{"compound": "Bi4In2Se9", "space_group": "P-3c1", "method": "AMSET without the carriers' screening of phonons (r2SCAN's bands fitted to HSE06's, with spin-orbit coupling)", "ratio of POP to total scattering rate for holes in the pristine crystal at T = 600 K [%]": 98, "p-type power factor anisotropy at 600 K (AMSET, best-axis peak over worst-axis value at the same doping)": 1.2, "p-type PF_max (AMSET, best axis, 600 K) [μW/(cm K²)]": 3.9, "σ (p = 10¹⁹ cm⁻³, 600 K, AMSET) [S/cm]": 23, "hole drift mobility μ computed using AMSET at a carrier density of 10¹⁹ cm⁻³ and 600 K [cm² V⁻¹ s⁻¹]": 14}
{"compound": "N4Sr4Zr", "space_group": "P-1, #2", "method": "AMSET without the carriers' screening of phonons (r2SCAN's bands fitted to HSE06's, with spin-orbit coupling)", "ratio of POP to total scattering rate for holes in the pristine crystal at T = 600 K [%]": 96, "p-type power factor anisotropy at 600 K (AMSET, best-axis peak over worst-axis value at the same doping)": 4.2, "p-type PF_max (AMSET, best axis, 600 K) [μW/(cm K²)]": 3.0, "σ (p = 10¹⁹ cm⁻³, 600 K, AMSET) [S/cm]": 2, "hole drift mobility μ computed using AMSET at a carrier density of 10¹⁹ cm⁻³ and 600 K [cm² V⁻¹ s⁻¹]": 1}